Computed values

Q: What does DFT-PBE give for cubic Ni₂VSb (Fm3̄m, cubic)?
A: The formation energy is -0.04 eV per atom.

Q: What does PET-OMat-S (machine-learned potential) give for cubic TaMnNiAl (F4̄3m, cubic)?
A: The bulk modulus is 192 GPa.

Q: What does PW91 give for hexagonal RhCu (P6̄m2, hexagonal)?
A: The net magnetic moment is 0.15 μB per atom.

Task: estimate the DFT-PBE result for tetragonal rubidium silver bismuth chloride (P4/mmm, tetragonal) (at 8 GPa).
Answer: lattice constant a 5.122 Å, lattice constant c 10.21 Å, density 4.345 g/cm³, mean distance to the nearest neighbour 2.695 Å, shortest distance from Cl to its first shell of neighbours 2.529 Å and longest distance from Cl to its first shell of neighbours 2.561 Å

Task: estimate the DFT-PBEsol result for CuV2O6 (P-1) (+0.75% biaxial strain in the (010) plane) (remark: doubtful).
Answer: mean in-plane stress, positive in tension 1.412 GPa

Task: estimate the SevenNet-l3i5 (machine-learned potential) result for TaV2N3 (P-3m1).
Answer: formation energy -0.99 eV per atom

Task: estimate the DFT-PBEsol result for ZrNb4C2N3 (R3m) (+0.8% biaxial strain in the (0001) plane).
Answer: strain normal to the (0001) plane -0.760 %

Q: What does LAK give for rhombohedral InGaSe₂ (R3m, rhombohedral)?
A: The hole mass (harmonic mean over directions) is 0.299 m_e.

Task: estimate the MACE-MPA-0 (machine-learned potential) result for Ge3SSe2 (P-3m1).
Answer: formation energy -0.21 eV per atom

Q: What does DFT (r2SCAN) give for Au4NCl (I-4m2) (at 16 GPa)?
A: The lattice constant a is 6.853 Å, the lattice constant c is 4.215 Å, the density is 14.05 g/cm³, the mean distance to the nearest neighbour is 2.150 Å, the shortest distance from Cl to its first shell of neighbours is 2.606 Å and the longest distance from Cl to its first shell of neighbours is 2.606 Å.

Q: What does DFT-PBEsol give for La4AgGaO8 (C2/m)?
A: The density is 7.004 g/cm³, the mean distance to the nearest neighbour is 2.129 Å, the lattice constant a is 12.39 Å, the lattice constant b is 5.473 Å, the lattice constant c is 6.028 Å and the β of the conventional cell is 92.51 °.

Q: What does DFT-PBEsol give for trigonal InGa₅N₆ (P31m, trigonal) (+1% biaxial strain parallel to (101̄0))?
A: The mean electron effective mass is 0.13 electron masses.